Simulation summary

compound	space group	functional	elastic constant C11 [GPa]	elastic constant C12 [GPa]	elastic constant C13 [GPa]	elastic constant C33 [GPa]	elastic constant C44 [GPa]	elastic constant C66 [GPa]
Ta2Pd	P4/nmm, no. 129	r2SCAN	277	190	173	269	90.1	103